Within r²SCAN, rhombohedral ZnAlAsS (#160) is found to have a D_calc of 3.90 g/cc, an energy relative to competing phases of 2 meV atom⁻¹ and an E_coh per atom of 3.52 eV/atom.
Within r²SCAN, tetragonal CaAu₂Si₂ (#139) is found to have a D_calc of 8.63 g/cc, an energy relative to competing phases of -3 meV atom⁻¹, an E_coh per atom of 4.15 eV/atom and a DOS at EF of 0.26 per eV per atom.
orthorhombic Pd₂PtAl₆ (#71) was studied in r²SCAN, where its D_calc equals 6.14 g/cc, its energy relative to competing phases equals 30 meV atom⁻¹, its E_coh per atom equals 4.68 eV/atom and its DOS at EF equals 0.36 per eV per atom.
Within r2SCAN+rVV10, rhombohedral Ga₄Sn (#166) is found to have a D_calc of 6.52 g/cc, an energy relative to competing phases of 127 meV atom⁻¹, an E_coh per atom of 2.99 eV/atom and a DOS at EF of 0.38 per eV per atom.
Within r2SCAN+rVV10, zinc-blende InBi is found to have a D_calc of 7.10 g/cc, an E_coh per atom of 2.64 eV/atom and a DOS at EF of 0.022 per eV per atom.
Within r²SCAN, monoclinic Au₂CdP₈ (#14) is found to have a D_calc of 5.77 g/cc, an energy relative to competing phases of 49 meV atom⁻¹ and an E_coh per atom of 3.27 eV/atom.
orthorhombic CaMgPtO₄ (#62) was studied in r²SCAN, where its D_calc equals 6.85 g/cc and its E_coh per atom equals 5.03 eV/atom.
Within r²SCAN, rhombohedral ScHf₂NbMo₂C₆ (#166) is found to have a D_calc of 9.24 g/cc, an E_coh per atom of 7.34 eV/atom and a DOS at EF of 0.335 per eV per atom.
ScIn(BO3)2 (R-3) was studied in r²SCAN, where its D_calc equals 4.49 g/cc, its energy relative to competing phases equals -3 meV atom⁻¹ and its E_coh per atom equals 6.37 eV/atom.
Within r2SCAN+U, triclinic Hf₃V₄O₁₆ (#2) (nonmagnetic calculation) is found to have a D_calc of 6.50 g/cc.
orthorhombic Ag₂Hg₂AsI₃ (#26) (nonmagnetic calculation) was studied in r²SCAN, where its D_calc equals 6.43 g/cc and its E_coh per atom equals 1.90 eV/atom.
trigonal Li₂Cu₅Zn₅ (#156) was studied in r²SCAN, where its D_calc equals 7.30 g/cc, its energy relative to competing phases equals 19 meV atom⁻¹, its E_coh per atom equals 2.62 eV/atom and its DOS at EF equals 0.27 per eV per atom.
Within r²SCAN, ScGa2 (Imma) is found to have a D_calc of 5.77 g/cc, an energy relative to competing phases of -17 meV atom⁻¹, an E_coh per atom of 3.86 eV/atom and a DOS at EF of 0.51 per eV per atom.
LuMoO4 (C2/c) was studied in r2SCAN+U, where its D_calc equals 7.90 g/cc and its energy relative to competing phases equals -13 meV atom⁻¹.
Within r2SCAN+rVV10, cubic ordered ZnTe₀.₇₅Se₀.₂₅ (#215) is found to have a D_calc of 5.63 g/cc, an energy relative to competing phases of 18 meV atom⁻¹ and an E_coh per atom of 2.71 eV/atom.
tetragonal LiAg₃Te (#129) was studied in r2SCAN+rVV10, where its D_calc equals 7.40 g/cc, its energy relative to competing phases equals 96 meV atom⁻¹, its E_coh per atom equals 3.01 eV/atom and its DOS at EF equals 0.20 per eV per atom.
Within r2SCAN+rVV10, tetragonal Pb₄LaAgSe₆ (#141) is found to have a D_calc of 7.63 g/cc and an E_coh per atom of 3.92 eV/atom.
rhombohedral ZrNb₈ (#148) was studied in r²SCAN, where its D_calc equals 8.32 g/cc, its energy relative to competing phases equals 37 meV atom⁻¹, its E_coh per atom equals 6.31 eV/atom and its DOS at EF equals 1.58 per eV per atom.
tetragonal V₅NiSi₂ (#115) was studied in GGA-PBEsol, where its D_calc equals 6.28 g/cc, its energy relative to competing phases equals 34 meV atom⁻¹ and its DOS at EF equals 1.29 per eV per atom.
tetragonal Fe₄AlSi₃ (#123) was studied in r²SCAN, where its D_calc equals 6.66 g/cc, its energy relative to competing phases equals 16 meV atom⁻¹, its E_coh per atom equals 4.81 eV/atom and its DOS at EF equals 0.28 per eV per atom.
Within r²SCAN, MgRuSe4 (Pna21) is found to have a D_calc of 6.11 g/cc and an E_coh per atom of 3.69 eV/atom.
monoclinic Mg₂Mn(CN₂)₃ (#12) was studied in r²SCAN, where its D_calc equals 2.80 g/cc, its energy relative to competing phases equals 3 meV atom⁻¹ and its E_coh per atom equals 5.45 eV/atom.
Within r2SCAN+rVV10, rhombohedral Cs₃AsTe₃ (#160) is found to have a D_calc of 4.65 g/cc, an energy relative to competing phases of 40 meV atom⁻¹ and an E_coh per atom of 2.76 eV/atom.
Within r2SCAN+U, orthorhombic KFePtO₄ (#62) is found to have a D_calc of 6.21 g/cc and an energy relative to competing phases of 71 meV atom⁻¹.